Calculated properties

With HSE06+D3, we obtain for silicon monotelluride (#62) an enthalpy of formation of 0.17 eV per atom.
With r2SCAN meta-GGA, we obtain for Y₅Ni₂Rh₃ intermetallic (#166) (remark: the magnetic order is undecided) a magnetic moment per atom of 0.00 μ_B/atom.
Calculations on CoBe₄ intermetallic (#87) (spin-orbit: if heavy) with r2SCAN meta-GGA yield an Allen–Dynes logarithmic average frequency of 33.2 meV, a clean-limit London penetration depth (r2SCAN, with any spin-orbit correction) of 53 nm, a r2SCAN superconducting coherence length in the clean limit, including any spin-orbit correction of 323 nm, a r2SCAN pairing gap variation over the Fermi surface, with spin-orbit correction if any of 74 % and a λ⟨ω²⟩ (r2SCAN, with any SOC correction) of 913 meV².
Calculations on La₄Rh₃ intermetallic (#220) with r2SCAN meta-GGA yield a bulk modulus B_0 of 61 GPa.
With r2SCAN meta-GGA, we obtain for the (111) LaSeS surface (#14) a surface energy of 0.63 J/m2.
Calculations on ammonium chloride (#129) with r2SCAN meta-GGA yield an energy of the first peak relative to the first inflection point of 0.5 eV.
With r2SCAN meta-GGA, we obtain for Rb₃KBa₄Ti₄Nb₄O₂₄ (#160) an optical permittivity ε_opt of 5.02, a minimum optical phonon frequency at q = 0 of 94 cm-1, a highest zone-centre phonon wavenumber with the longitudinal-optical (LO) correction of 829 cm-1 and a mean polar phonon frequency of 232 cm-1.
With r2SCAN meta-GGA, we obtain for the magnesium zinc sulfide MgZnS₂ (#160) a rigidity modulus of 26 GPa and a Young's modulus of elasticity of 70 GPa.
With r2SCAN meta-GGA, we obtain for Sn₂SbSe (#123) a ρ of 6.50 g/cm³, an atomization energy per atom of 3.07 eV per atom and a density of states at the Fermi energy of 0.384 per eV per atom.
With r2SCAN meta-GGA, we obtain for the titanium tin oxide Ti₃Sn₇O₂₀ (#65) a rigidity modulus of 104 GPa and a Young's modulus of elasticity of 268 GPa.
Calculations on the barium calcium nitride BaCaN₄ (#12) with r2SCAN meta-GGA yield a bulk modulus B_0 of 70 GPa.
Calculations on Ge₆W₈Mo₃As₆Te₅Se₂S₁₅ (#143) with r2SCAN+rVV10 yield an atomic volume of 21.8 A^3/atom.
Calculations on beta-chromium orthophosphate with r2SCAN+U yield a bulk modulus B_0 of 134 GPa.
With r2SCAN meta-GGA, we obtain for NiCuBe₆ intermetallic (#225) a bulk modulus B_0 of 150 GPa.
With OFR2, we obtain for full-Heusler Co₂FeSn an enthalpy of formation of -0.03 eV per atom.
Calculations on the aluminum chromium rhodium oxide AlCr₆Rh₃O₂₄ (#146) with r2SCAN+U yield a calculated Kane energy at the minimum direct band gap of 0.05 eV, a calculated absorption onset relative to the band gap of 0.06 eV, a Δn at 589 nm of 0.610 and a real part of the complex refractive index at 589 nm of 3.14.
Calculations on Sn2Ta2O7 (Fd-3m) with HSE06 hybrid DFT yield a calculated minimum direct band gap of 2.46 eV and a calculated energy gap including spin-orbit interaction of 2.26 eV.
With HSE06 hybrid DFT, we obtain for KNa5V2O2S6 (P21) an enthalpy of formation of -1.47 eV per atom.
Calculations on the sodium aluminum vanadium oxide Na₃Al₂V₃O₁₂ (#230) with r2SCAN meta-GGA yield a rigidity modulus of 65 GPa and a Young's modulus of elasticity of 163 GPa.
Calculations on MgInAlSnSb4 (I-4) with r2SCAN meta-GGA yield a magnetic moment per atom of 0.00 μ_B/atom.
With r2SCAN meta-GGA, we obtain for CeTaO4 (P21/c) an atomic volume of 13.0 A^3/atom.
Calculations on the potassium sodium copper sulfide KNaCu₆S₄ (#166) with DD-r2SCANH with spin-orbit coupling yield a minimum direct energy gap less the fundamental gap with the dielectric-dependent hybrid DD-r²SCANH of 0.00 eV.
Calculations on the (102) face of RaAu intermetallic (#62) with r2SCAN meta-GGA yield a surface energy of 0.40 J/m2.
With PBEsol, with HSE06's band energies, we obtain for the cadmium beryllium selenide CdBe₅Se₆ (#146) a ρ_acoustic/ρ_total for holes, to the nearest 5% of 5 %, a hole transport relaxation time τ_h of 52 fs, a hole mobility μ_h along the tetragonal, trigonal or hexagonal c axis of 73 cm²/Vs, a hole mobility μ_h along the most favorable axis, calculated with full matrix elements of 170 cm²/Vs, an absolute value of the Seebeck coefficient S at p = 10¹⁸ cm⁻³ (p-type, same model) of 390 uV/K and a hole DOS effective mass from the HSE06 band structure of 0.61 m₀.
With Boltzmann equation in r2SCAN+U, we obtain for BaCoTeO₆ (#149) (remark: without scattering by spins) a minimum over directions of the lattice thermal conductivity κ_l at 300 K from Boltzmann transport using r2SCAN with a Hubbard U correction of 4.32 W m-1 K-1 and an average lattice thermal conductivity at 300 K (r2SCAN+U) of 6.54 W m-1 K-1.
With r2SCAN+rVV10, we obtain for the sodium silver indium selenide NaAgIn₂Se₄ (#160) an atomic volume of 24.0 A^3/atom.
With G0W0 from r2SCAN (with r2SCAN's spin-orbit coupling added), we obtain for 4H-GaN (P63mc) a calculated direct QP gap (G₀W₀+SOC) of 3.38 eV and a calculated difference between the direct and fundamental band gaps (G0W0+SOC) of 0.00 eV.
Calculations on Bi2MnTiO6 (P1) with r2SCAN+U yield a rigidity modulus of 32 GPa and a Young's modulus of elasticity of 83 GPa.
Calculations on the lithium molybdenum nitride LiMo₃N₄ (#194) with r2SCAN meta-GGA yield an enthalpy of formation of -0.68 eV per atom.
With r2SCAN's bands fitted to HSE06's (with spin-orbit coupling), we obtain for the copper magnesium niobium telluride Cu₄MgNb₂Te₈ (#5) (temperature: 600, bands: hse06, carriers: holes, doping: 19) a HSE06+SOC band gap of the bands used of 1.35 eV.
With r2SCAN meta-GGA, we obtain for NaAuO2 (P21/c) an enthalpy of formation of -0.91 eV per atom.
With r2SCANh, of the electrons alone, at long wavelengths, we obtain for bismuth indate (#62) a birefringence Δn of 0.055 and a refractive index n of 2.317.